At the r²SCAN on r²SCAN+rVV10 geometries level, an O atom (bonded to C, and to Si of the surface) of intact adsorbed acetylacetone (enol) on dried amorphous SiO<sub>2</sub> substrate with exposed, strained silicon sites and 1.4 × 10¹⁴ free OH groups per cm² (coverage 0.69 per nm²) (remark: one small patch, and a learned potential made the glass; the surface is metastable, as it has a lower form; at best metastable, as a reacted form is lower) shows an atoms-in-molecules (AIM) charge on O in the ground state of -1.37 e, a Bader charge on O in the core-hole state, including the charge of the hole of -0.80 e and an adsorbate Bader electron gain in the core-hole state (overstates charge transfer) of 0.16.